{"compound": "Tl2Cu3Pd3O8", "space_group": "C2/c", "method": "HSE06+D3", "largest atomic moment [μB]": 0.68, "magnetisation [T]": 0.00}